r2SCAN+rVV10 predicts that the reaction O-Ti(OtBu)3* + H2O → O-Ti(OH)(OtBu)2* + tBuOH (co-reactant's ligand exchange; following O-H* + Ti(OtBu)4 → O-Ti(OtBu)3* + tBuOH; the grafted Ti is bonded to one O of the surface) on α-cristobalite SiO2(101) with 4.9 single silanols per nm² (1.63 nm² cell) has a TS bond length of the new Ti-O bond of 2.13 Å, a H-O distance at the transition state (a bond that the reaction forms, shorter of two) of 1.13 Å, a H-O distance at the transition state (a bond that the reaction forms, longer of two) of 1.49 Å, a transition-state O-H bond length, shorter of the two bonds broken of 1.03 Å, an interatomic O-H distance at the TS for the longer of two bonds that break of 1.30 Å and a TS bond length of the scissile Ti-O bond of 2.09 Å.